[r²SCAN molecular dynamics] hydrogen-terminated silicon (110) surface (one H per topmost atom) after replacing 2.4 hydrogen atoms per square nanometer with fluorine, recoil ejection of F from the surface, one trajectory with 7.028 eV imparted along the outward normal to the topmost atom, F, held to the surface by 1 F-Si bond, 1.25 nm² surface cell at 0 K: out-of-plane kinetic energy of the fluorine atom at 6.6 fs = 5.66 eV, out-of-plane kinetic energy of the fluorine atom at 14.26 fs = 3.87 eV, out-of-plane kinetic energy of the fluorine atom at 23.14 fs = 2.54 eV, out-of-plane kinetic energy of the fluorine atom at 33.64 fs = 1.67 eV, out-of-plane kinetic energy of the fluorine atom at 47.14 fs = 1.13 eV, out-of-plane kinetic energy of the fluorine atom at 62.14 fs = 0.87 eV
[PBEsol] Ag segregated to the Ir(111)/Ru(0001) coherent interface, area per solute 0.77 nm², surface cell ratio 1:1, relative rotation 0°, residual Ru strain 0.5% / 0.5% (remark: the same calculation in r2SCAN missed its lab check; an idealized interface, with no sites tried inside the Ru; the conductor would break within itself first): ΔW_sep per solute atom (Rice-Wang), solute on the Ir fracture surface, negative for embrittlement = -1.23 eV
[HSE06] vacant As site close to the coherent, pseudomorphic Al0.25Ga0.75As/GaAs(001) interface, d = 6.4 Å from interface 1 into GaAs, NN: 4 Ga (remark: one site in one model; shallow levels aren't counted; the defect moves or rebonds away from this site): equilibrium trap charge state with the Fermi level at Ev of GaAs = 1 e, lowest-energy charge state with the Fermi level at the GaAs CBM = -3 e
[LAK ΔSCF on r²SCAN geometries] amorphous In-Ga-Zn oxide (In:Ga:Zn = 1:4:1), In atom (with a share of the trapped electrons; neighbours O at 2.07, 2.10, 2.11 and 2.21 Å; nearest metal Ga at 2.61 Å; 4.79 Å from the defect) at interstitial H (charge -1; as a hydroxyl; nearest metals Ga at 2.5 Å, Ga at 2.6 Å, In at 2.8 Å, Ga at 2.8 Å and Ga at 3.6 Å) (remark: not checked against measurements; a learned potential made the glass; metals trap two of the electrons, and in HSE06 such forms are almost never as stable as charge +1; without the cell's charged background, about 0.2 eV higher per unit of positive charge): indium 3d core-level binding energy minus its mean value in the film without defects = -0.19 eV